Q: What does r2SCAN+rVV10 give for Na3Pd4Sc3Te14 (R3m)?
A: The magnetic moment per atom is 0.00 Bohr magnetons per atom.

Q: What does HSEsol give for Ag16Cd8PbS8Se24Si7 (#8)?
A: The magnetic moment per atom is 0.00 Bohr magnetons per atom.

Task: estimate the DFT-r2SCAN result for AlO6Sc3 (#206).
Answer: magnetic moment per atom 0.00 Bohr magnetons per atom

Q: What does DFT-r2SCAN give for Ta3Sn2B4 (Immm)?
A: The magnetic moment per atom is 0.00 Bohr magnetons per atom.